Task: estimate the r²SCAN result for CuSe (F-43m).
Answer: mean Bader atomic volume of copper 14.1 Å3 and mean Bader atomic volume of selenium 26.1 Å3

Q: What does r2SCAN+U give for CaFeSn(PO4)3 (R3c, rhombohedral)?
A: The mean Bader atomic volume of calcium is 13.3 Å3, the mean Bader atomic volume of iron is 7.5 Å3, the mean Bader atomic volume of tin is 9.5 Å3, the mean Bader atomic volume of phosphorus is 2.8 Å3 and the mean Bader atomic volume of oxygen is 16.2 Å3.

Q: What does r2SCAN+rVV10 give for EuMn2Sb2 (P-3m1)?
A: The mean Bader atomic volume of europium is 21.6 Å3, the mean Bader atomic volume of manganese is 16.9 Å3 and the mean Bader atomic volume of antimony is 39.0 Å3.

Task: estimate the r²SCAN result for CuAuSbTe (R-3m).
Answer: mean Bader atomic volume of copper 14.8 Å3, mean Bader atomic volume of gold 23.9 Å3, mean Bader atomic volume of antimony 25.2 Å3 and mean Bader atomic volume of tellurium 31.2 Å3

Q: What does r²SCAN give for Ba2PdIrO6 (C2/m)?
A: The mean Bader atomic volume of barium is 23.6 Å3, the mean Bader atomic volume of palladium is 11.4 Å3, the mean Bader atomic volume of iridium is 11.9 Å3 and the mean Bader atomic volume of oxygen is 13.3 Å3.

Task: estimate the r²SCAN result for PrCuIn (P-62m, hexagonal).
Answer: mean Bader atomic volume of praseodymium 22.3 Å3, mean Bader atomic volume of copper 20.5 Å3 and mean Bader atomic volume of indium 25.7 Å3

Q: What does r2SCAN+U give for AgCu2PdF8 (C2/m, monoclinic)?
A: The mean Bader atomic volume of silver is 15.5 Å3, the mean Bader atomic volume of copper is 9.7 Å3, the mean Bader atomic volume of palladium is 14.1 Å3 and the mean Bader atomic volume of fluorine is 13.2 Å3.

Q: What does r²SCAN give for Sc3MgPd4 (I4/mmm, tetragonal)?
A: The mean Bader atomic volume of scandium is 10.7 Å3, the mean Bader atomic volume of magnesium is 5.9 Å3 and the mean Bader atomic volume of palladium is 25.3 Å3.